Within r²SCAN, SrCo$_3$O$_6$ (space group C2/m) (remark: the magnetic order is undecided) is found to have a net magnetic moment μ of 0.10 μB per atom. A (221) slab of WMo$_3$ (space group Fm-3m) was studied in r²SCAN, where its surface energy γ equals 3.34 J/m².